Simulation summary

transition state of the gas-phase protolysis Sc(acac)3 + HI → Sc(acac)2I + Hacac, singlet path, step 1 of 2; Hacac: acetylacetone (enol), acac: acetylacetonate
functional: ωB97X-D3(BJ)
H-O bond distance (bond that forms during the reaction): 1.30 Å
H–O Mayer BO (bond made in the reaction): 0.29

gas-phase reactant complex (RC) in which (CH₃)₂NNH₂ meets Co(acac)2 ahead of protolytic exchange to Co(CH₃N(CH₃)NH)(acac) + Hacac, quartet; Hacac: acetylacetone (enol), acac: acetylacetonate
functional: ωB97X-D3(BJ)
H-O bond distance (bond that forms during the reaction): 2.27 Å
H–O Mayer BO (bond made in the reaction): 0.03

addition reaction MoO₂Br₂ + HCOOH → MoO(HCOO)(OH)Br₂ in the gas phase
functional: ωB97X-D3(BJ)
separation in the product of the hydrogen and oxygen atoms whose bond was cleaved: 2.74 Å
Mayer bond order of the broken H-O bond in the product: 0.00
length of the newly formed Mo–O bond in the product: 2.05 Å
product Mayer bond order for the newly created Mo–O bond: 1.00
length of the newly formed H–O bond in the product: 0.97 Å
product Mayer bond order for the newly created H–O bond: 0.91

transition state of the gas-phase protolysis Ti(CH3CH(CH3)O)4 + HI → Ti(CH3CH(CH3)O)3I + CH3CH(CH3)OH, singlet PES
functional: ωB97X-D3(BJ)
forming H–O bond length: 1.53 Å
H–O Mayer bond order (forming bond): 0.12

complex between the products HfH₂(CH₃O)₂ and CH₃OH of the gas-phase HfH(CH₃O)₃ + H₂ protolysis, total electron spin 0
functional: ωB97X-D3(BJ)
H-O bond distance (bond that forms during the reaction): 0.97 Å
H–O Mayer BO (bond made in the reaction): 0.94